Calculated properties

2H-molybdenum(IV) selenide [P6₃/mmc] by optB86b-vdW => net magnetic moment 0.00 μB/atom
Li2Zn3GeP4 [I-42m], bands: hse06, direction: fastest, kelvin: 300, field: 100, length: 50 by ensemble Monte Carlo (on r2SCAN's valleys corrected by HSE06) => maximum drift velocity of electrons 1.15 10⁷ cm/s, field at which electrons reach 90% of their maximum velocity 30 kV/cm, fall of the electrons' velocity between the field of its maximum and twice that field 17 %, drift velocity of electrons at 100 kV/cm 0.94 10⁷ cm/s, mean energy of electrons at 100 kV/cm 0.228 eV, mean velocity of electrons over their first 50 nm at 100 kV/cm 1.30 10⁷ cm/s
BaCa₂Sn₃Te₃O₁₈ [P312], temperature: 300 by DFT (r2SCAN) => lattice thermal conductivity in its best direction at 300 K by the Boltzmann equation in r2SCAN 7.37 W/(m K), mean lattice thermal conductivity with one isotope of each element at 300 K by the Boltzmann equation in r2SCAN 5.88 W/(m K), share of the heat-carrying phonons' scattering that is by four-phonon collisions at 300 K by the Boltzmann equation in r2SCAN 4.9 %, free path beyond which half of the heat is carried at 300 K by the Boltzmann equation in r2SCAN 29.2 nm, lattice thermal conductivity along a at 300 K by the Boltzmann equation in r2SCAN 7.37 W/(m K), lattice thermal conductivity along b at 300 K by the Boltzmann equation in r2SCAN 7.37 W/(m K)
spinel magnesium scandium sulfide by r2SCAN, quasi-harmonic to first order => mean linear thermal expansion at 300 K by r2SCAN 7.4 10⁻⁶/K, mean linear thermal expansion from 300 to 1000 K by r2SCAN 8.3 10⁻⁶/K, mean Grüneisen parameter at 300 K by r2SCAN 0.98, thermal pressure coefficient at 300 K by r2SCAN 1.66 MPa/K